r2SCAN meta-GGA gives the fluorine-beryllium pair (F_N–Be_Ga) in wurtzite GaN (P6_3mc, no. 186) (charge -1, atom: Be with 1 F at 1.63 Å and 3 N at 1.75 to 1.82 Å, part of the defect) a ground-state q_Bader(Be) of 1.72 e.